DFT results

At the r2SCAN meta-GGA level, a neutral Bi vacancy (site 2 of 3) in LaBi3Fe4O12 in Pm (40-atom cell) shows a net μ_spin per cell of 37 Bohr magnetons and a maximum site-projected spin moment of 3.833 Bohr magnetons. At the r2SCAN meta-GGA level, neutral W on the Ta site in cubic TaNbW2 in Fm-3m (periodic cell with 32 atoms) shows an average outward displacement of the defect's nearest neighbors of -0.025 angstrom and a max. displacement of host atoms of 0.025 angstrom. According to DFT (PBEsol), BaSb2 in I41/amd has a density of states N(E) averaged over approximately E_F ± 0.4 eV of 0.505 states/eV per atom. At the r2SCAN+D3(BJ)+SOC level, orthorhombic HfZrPd2Ge2 in Pmn21 shows a formation energy per atom of -0.9 eV per atom. According to DFT-LDA, the (110) surface plane of tetragonal IrCuO4 in I41md (slab thickness = 8.8 Å) (remark: doubtful: it includes the strain energy of another functional's geometry) has a γ_surf of 1.9 J m⁻². According to DFT (PBEsol), orthorhombic MgAuO2 in Cmmm has a computed E_g of 0.0 eV. According to HSE06 hybrid DFT, Zr substituting for Hf in Hf2Ni2AlSb in Fdd2 (1 in 8) has a computed maximum gap around the Fermi energy of 0.678 eV and a computed energy separation between the highest filled and lowest empty states of 0.678 eV. At the DFT-LDA level, orthorhombic Y3BiO4Se2 in Amm2 shows a harmonic mean of the directional hole effective masses of 0.638 m_0. At the HSE12 level, the (001) surface plane of monoclinic SnGeO4 in C2/m (slab thickness = 22.3 Å) shows an ionization potential of 9.9 eV. According to DFT (PBEsol), the (001) surface of LaCo4B4 in P42/n (7.5 Å film) has a computed E_g of 0.0 eV. At the vdW-DF-cx level, the (100) surface plane of tetragonal LaPdGeN in P4/nmm (slab thickness = 5.9 Å) shows a density of states N(E) averaged over approximately E_F ± 0.2 eV of 0.411 states/eV per atom. At the HSE12 level, orthorhombic TiMoAl4 in Imma shows a density of states N(E) averaged over approximately E_F ± 0.4 eV of 0.244 states/eV per atom, a spin polarization near the Fermi level of -3.42 % and a maximum site-projected spin moment of 0.574 Bohr magnetons. At the r2SCAN meta-GGA level, the (001) surface plane of monoclinic BaAgInP2 in C2/m (slab thickness = 9.1 Å) shows a computed minimum direct band gap of 0.722 eV. According to r2SCAN+SOC, a neutral Ru-site vacancy (site 2 of 3) in orthorhombic Ru7IrSi8 in Fmmm (periodic cell with 32 atoms) (remark: doubtful) has a density of states N(E) averaged over approximately E_F ± 0.4 eV of 0.170 states/eV per atom. At the BEEF-vdW level, the (001) surface plane of tetragonal ScMnGe in P4/nmm (slab thickness = 13.4 Å) shows a density of states N(E) averaged over approximately E_F ± 0.2 eV of 0.520 states/eV per atom, a spin polarization near the Fermi level of -32.13 % and a maximum site-projected spin moment of 2.103 Bohr magnetons. At the HSE06 hybrid DFT level, the (110) surface plane of tetragonal LaNi2GeSb in P4/nmm (slab thickness = 4.3 Å) (remark: doubtful: it includes the strain energy of another functional's geometry) shows a γ_surf of 1.2 J m⁻². At the r2SCAN meta-GGA level, tetragonal ScAlN2 in P-4m2 shows a bulk modulus B of 174 GPa. At the HSE06+BSE level, monoclinic LaAlNb2O8 in P2 (remark: doubtful) shows a binding energy of the first direct exciton of 0.890 eV, a spectral position of the lowest-energy bright exciton of 4.322 eV and a refractive index n at 589 nm with electron-hole interaction of 2.272. At the optB88-vdW level, Cl substituting for Se in Rb2Pt3Se4 in Fmmm (25% Cl) shows a computed maximum gap around the Fermi energy of 0.472 eV and a computed energy separation between the highest filled and lowest empty states of 0.000 eV. According to r2SCAN meta-GGA, tetragonal Ti2NiSi2 in P4/mbm has a formation energy per atom of -0.8 eV per atom. According to DFT (PBEsol), Y replacing Sr (9-fold site) in tetragonal Sr2CuFeO3S in P4/nmm (12.5% Y-doped) has a density of states N(E) averaged over approximately E_F ± 0.4 eV of 0.318 states/eV per atom, a spin polarization near the Fermi level of -66.01 %, a net μ_spin per cell of 14.99 Bohr magnetons and a maximum site-projected spin moment of 3.320 Bohr magnetons. According to HSE06 hybrid DFT, a neutral Se-on-Ag antisite in Y4AgSeS2 in P2/m (32-atom cell, from the pure elements) (remark: doubtful: it includes the strain energy of another functional's geometry) has a ΔE_f of -4.0 eV. At the HSE06 hybrid DFT level, the (001) surface plane of monoclinic Ti2Pd5 in C2/c (slab thickness = 7.1 Å) shows a computed E_g of 0.0 eV. According to MACE-MPA-0 (machine-learned potential), monoclinic Y4Ag4SeS3Te4 in Pm has a polycrystalline shear modulus in the Voigt-Reuss-Hill approximation of 17.43 GPa, an E_VRH of 47.25 GPa, a Γ-point frequency of the computational cell's topmost phonon branch of 267.4 cm-1, an YAgSeTe–YAgSTe mixing energy (R-3m endmembers as reference) of 1.827 meV/atom, a Poisson's ratio (Hill) of 0.355 and a longitudinal acoustic velocity (polycrystalline average) of 3.675 km/s.